Calculated properties

When the (100) surface of BaSrCdAs2 in Cmc21 (6.7 Å film) is calculated with DFT-HSE06, the calculated electronic band gap is 1.0 eV.